Simulation summary

## low-density a-InGaZnO4 model with ρ = 5.53 g·cm⁻³, In atom (bonded to 4 O and 1 H; to 4 O without the defect; 2.30 Å from the defect) at interstitial H (charge -1; as H on metal; nearest metals Zn at 1.6 Å, Zn at 1.7 Å, In at 2.3 Å, Ga at 3.3 Å and Zn at 3.5 Å)
LAK on r2SCAN geometries results
remark: such values missed their lab check, which had only other elements; a learned potential made the glass; usually not the lowest form at this charge
quadrupole coupling C_Q of ¹¹⁵In: 191 MHz